[rev-vdW-DF2] adsorbed HCO on Mo(321) with preadsorbed CO at 9.0 per nm², cell cross-section 1.11 nm^2 (remark: the layer rearranges into a higher form than its reference, and a lower one may exist; the layer has a lower arrangement that the search missed; the search may have missed a lower arrangement of the layer): shortest bond from adsorbate C to surface Mo = 2.11 Å, shortest bond from adsorbate O to surface Mo = 2.06 Å, C-H bond length within the adsorbate = 1.10 Å, C-O bond length within the adsorbate = 1.40 Å